First-principles data

At the GFN1-xTB (tight binding) level, ordered In0.5Ga0.5N in P3m1 (remark: without LO-TO splitting) shows a top optical phonon of 465 cm⁻¹.